Calculated properties

At the harmonic transition-state theory on optB88-vdW//rev-vdW-DF2 level, the reaction Al(acac)(CH3)2* → Al(CH3)2* + acac* on Al-terminated Ni2Al3(10-11) (acac: acetylacetonate) (remark: the same calculation in rev-vdW-DF2 missed its lab check on barriers; DFT didn't follow the whole path) shows a log10 of the forward rate constant in s⁻¹ at 200 °C of 1.8, a log10 of the forward rate constant in s⁻¹ at 300 °C of 4.0, a log10 of the forward rate constant in s⁻¹ at 400 °C of 5.6, a lg(k_rev/s⁻¹) at 300 °C, site-normalised, unit coverages of 8.9 and a base-10 logarithm of the reactive sticking coefficient at 300 °C of 0.0.
According to r²SCAN, Zn substituting for Ga neighboring Si substituting for In in CuAu-type In0.5Ga0.5As (In and Ga in alternate (001) planes (the real alloy is mostly random), charge 0, C1 symmetry, local vibrational mode: the 3rd highest of 3) has a vibrational frequency in the harmonic approximation of 347 cm-1, an ω_harm (64-site cell, 1 k-point) of 342 cm-1 and a harmonic wavenumber for ²⁸Si → ³⁰Si isotopic substitution at the Si atom of the defect of 338 cm-1.
According to TASK, a Ga vacancy with added H near the interface of Al2SiO5 on GaN(0001) (3.5 Å into the GaN from interface 1, the Ga face, (0001), of GaN against Al2SiO5) (remark: one site in one model; a metastable level in HSE06; the defect moves or rebonds away from this site; includes a wider rearrangement of the stack; a broken-symmetry spin state; the same calculation in HSE06 missed its lab check) has a (+2/+1) charge transition level above the VBM of GaN of 1.90 eV.
At the ωB97M-V/C-PCM//B3LYP-D4 level, H3O⁺-mediated Si–O bond hydrolysis in Si(OSiH3)F2–OSiH3 (SiO2 cluster model) in aqueous solution (no further explicit waters, etchant at 1 mol/L, associative path) (remark: this method missed its lab check; with so few waters the separated reactants lie too high, so the etchant seems too reactive) shows a free energy of TS1 (Si–O formation with H transfer) relative to the isolated reactants at 25 °C of 84.0 kJ mol⁻¹, a free energy of the adduct intermediate relative to the isolated reactants at 25 °C of 53.6 kJ mol⁻¹, a ΔG_TS2 (Si-O breaking + H transfer, T = 25 °C, relative to the free reactants) of 86.0 kJ mol⁻¹ and a Gibbs free energy of the product complex relative to the separated reactants at 25 °C of 37.3 kJ mol⁻¹.
According to HSE, N on O's site in B-Nb2O5 (C2/c) (on the 8f site with 2 Nb neighbours at a mean 1.94 Å) (remark: this charge state isn't settled) has a distance between N and its nearest neighbor O in the +7 charge state of 1.20 Å, an off-center displacement of N (charge state +7) of 2.71 Å, a distance between N and its nearest neighbor O in the +5 charge state of 1.20 Å, an off-center displacement of N (charge state +5) of 1.78 Å, a distance between N and its nearest neighbor Nb in the -1 charge state of 1.76 Å and an off-center displacement of N (charge state -1) of 0.04 Å.
According to HSE, Se substituting for O in corundum-type gallium(III) oxide (remark: an unsure finite-size correction; the host's gap may be too narrow) has an E(+6/+5) - E_VBM of 0.99 eV and an E_CBM - E(+6/+5) of 3.65 eV.
At the HSE06-D3(BJ)//r2SCAN+rVV10 level, the reaction O-H* + O-AlH2(NEtMe2)* → (O)2AlH(NEtMe2)* + H2 (later ligand exchange; following O-H* + AlH3(NEtMe2) → O-AlH2(NEtMe2)* + H2; the grafted Al is bonded to one O and one OH of the surface) on hydroxylated α-Al2O3(0001), with 15.3 bridging OH per nm² (1.37 nm² cell) shows a calculated thin-slab band gap with surface states for the starting surface of 5.66 eV, a highest occupied level of the slab relative to the vacuum level before the reaction of -6.30 eV, an E_LUMO − E_vac of the slab before reaction of -0.63 eV and a calculated band gap of the thin slab at the transition state (surface states included) of 5.12 eV.
According to rev-vdW-DF2, an adsorbed layer of CH3CH(CH2)CH3 on Al-terminated NiAl(100) (1.0 nm² cell) (remark: not checked against measurements) has a mean reaction energy per adsorbate for forming the adlayer from CH4(g) and H2(g), at 1.0 nm⁻² of 1.48 eV, a mean reaction energy per adsorbate for forming the adlayer from CH4(g) and H2(g), at 2.0 nm⁻² of 1.49 eV, a mean reaction energy per adsorbate for forming the adlayer from CH4(g) and H2(g), at 3.0 nm⁻² of 1.47 eV, a mean reaction energy per adsorbate for forming the adlayer from CH4(g) and H2(g), at 4.0 nm⁻² of 1.51 eV and a mean reaction energy per adsorbate for forming the adlayer from CH4(g) and H2(g), at 5.0 nm⁻² of 1.87 eV.
According to HSE06 ΔSCF on r2SCAN+rVV10 geometries, a surface Al atom (bonded to 3 N, and to C of the adsorbate; 1.8 Å below the adsorbate-free surface's top heavy atom) beside reacted GaMe3 (split into C2H6Ga (on Al and F) and CH3 (on Al)) on AlN(0001), with three F for every four top Al atoms (coverage 1.00 per nm²) (remark: its lab check passed, but had no case like this; the slab has an unscreened polarization field; the slab's own field lowers the top's lines by roughly 0.55 eV against the substrate's; other products may be lower) has a XPS chemical shift of Al 2p3/2 from the substrate component of 0.50 eV.
According to r²SCAN, CuI (F-43m) (in shear on (111) along [11-2], other stresses relaxed) has a lowest vibrational frequency of a small supercell strained 42% in shear (rigid translations removed, imaginary shown as negative) of 0.95 THz.
According to r²SCAN, Cl substituting for C in 4H-silicon carbide (4H polytype, charge +3, C3v symmetry, atom: the defect's Cl, with 4 Si as neighbours) has a highest local vibrational mode (LVM) frequency with only this atom allowed to move of 297 cm-1, a single-atom vibrational frequency along the axis of intermediate stiffness with all other atoms frozen of 296 cm-1 and a ν̃_E (softest axis, all other atoms fixed) of 295 cm-1.
According to rev-vdW-DF2, cyclo[CCHCHCHCHCH] adsorbed on Ir(100) (remark: this method missed its lab check) has a formation energy (reference species: CH4(g), H2(g)) of 4.56 eV.